Simulation summary

Calculations on Li4Al3NbO8 (R3m) (element: O) with DFT-r2SCAN yield an average O 1s screening shift of 2.21 eV.